zero-bias junction of FE Hf$_{0.5}$Zr$_{0.5}$O$_{2}$(001) (Pca2_1) with Ti-terminated TiN(111) on both sides, 8 cation planes thick, ordered alloy, rock-salt TiN strained to fit the film, abrupt single-domain model, polarization counted from cubic fluorite, with Y in place of all the outermost cations and 1/2 O removed for each outermost cation at its top interface, polarized toward the top interface
functional: PBEsol on r²SCAN+rVV10 geometries
remark: the same calculation in HSE06 missed its lab check
electron barrier (interface that the polarization points away from): 0.68 eV
electron barrier (interface that the polarization points toward): 0.45 eV
hole barrier (interface that the polarization points away from): 3.34 eV
hole barrier (interface that the polarization points toward): 3.58 eV